{"formula": "Sc2Mn2CSi2", "sg": "I4/mmm, No. 139", "case": "point defect Sc_i^×, 35-atom cell", "xc": "DFT (PBEsol)", "remark": "doubtful", "total magnetization of the cell [μB]": 3.532}
{"formula": "Mg3Cd3S4Te2", "sg": "P3m1, No. 156", "case": "point defect As_Te (next to 3 Cd and 1 Mg), 1 in 8", "xc": "PBEsol+D3(BJ)", "remark": "doubtful: the moment doesn't fit the electron count, so bands are partly filled on this k-mesh", "total magnetization of the cell [μB]": 0.556, "maximum atom-resolved spin moment [μB]": 0.213}
{"formula": "BaCoS2O8", "sg": "R-3, No. 148", "case": "point defect V_Ba^×, 48-atom cell", "xc": "DFT (PBEsol)", "total magnetization of the cell [μB]": 14, "maximum atom-resolved spin moment [μB]": 2.828}
{"formula": "NaTaN2 (sodium tantalum nitride)", "sg": "I-42d, No. 122", "case": "point defect O_N, 1 in 16", "xc": "DFT (PBEsol)", "remark": "doubtful", "total magnetization of the cell [μB]": 0.479, "maximum atom-resolved spin moment [μB]": 0.030}